Q: What does DFT (r2SCAN) give for tribarium tungstate [C2/m, monoclinic]?
A: The mean distance from Ba to its 5 nearest neighbours is 2.678 Å.

Q: What does DFT (r2SCAN) give for ordered Ba<sub>0.5</sub>Sr<sub>1.5</sub>N<sub>2</sub>Cl [P1, triclinic]?
A: The mean distance from Ba to its 5 nearest neighbours is 2.774 Å.